Calculated properties

compound  space group  theory  result
HfNiPtCu  I-4m2  r2SCAN meta-GGA  density of electronic states at εF 0.36 per eV per atom
Li4BiCuO6  C2  r2SCAN meta-GGA  avg. Bader charge (Li) 0.90 e; avg. Bader charge (Bi) 2.55 e; avg. Bader charge (Cu) 1.40 e; avg. Bader charge (O) -1.26 e
Zr2TaPt  P4/mmm  r2SCAN meta-GGA  worst-axis ρ0λ 13.4 ×10⁻¹⁶ Ω m²
Ca10(AsO4)6S  No. 147  r2SCAN meta-GGA  elastic tensor component C15 0.9 GPa
C10H8Cl2N8Zn  No. 9  HSE06 hybrid DFT  calculated direct gap Eg^dir 4.58 eV; calculated band gap including spin-orbit coupling 4.48 eV
La3Ni2Ir7  No. 166  r2SCAN meta-GGA  Ir 5d orbital occupancy per atom 7.9; centre of gravity of the occupied Ir 5d states with respect to the Fermi energy -2.86 eV
CaNi4Zn  P-6m2  r2SCAN meta-GGA  principal EFG component Vzz at the Ca site 1.69 ×10²¹ V/m²; EFG asymmetry parameter η at the Ca site 0.00; magnitude of e²qQ/h at the Ca site 1.66 MHz; max. NQR freq. (Ca) 0.356 MHz; principal EFG component Vzz at the Zn site -8.21 ×10²¹ V/m²; EFG asymmetry parameter η at the Zn site 0.00
melilite-type Ca2MgGe2O7  -  r2SCAN meta-GGA  energy above hull (E_hull) 54 meV per atom; E_coh per atom 5.37 eV atom⁻¹; density ρ 3.67 g cm⁻³
IrTeSe2  No. 1  r2SCAN meta-GGA  shortest Se–Se distance 2.43 angstrom; minimum Ir–Se interatomic distance 2.48 angstrom; minimum Te–Se interatomic distance 2.59 angstrom
CsMo6Te7  R-3  r2SCAN+rVV10  bulk modulus B 35 GPa
Ba6La2Al4O15  P2/c  r2SCAN meta-GGA  minimum Al–O interatomic distance 1.74 angstrom; minimum La–O interatomic distance 2.35 angstrom; minimum Ba–O interatomic distance 2.50 angstrom
Na3La2YS6  No. 12  r2SCAN meta-GGA  effective hole mass along the ab-plane normal 1.1 m_e; hole effective mass along b 2.2 m_e; effective mass of holes in the a direction 2.3 m_e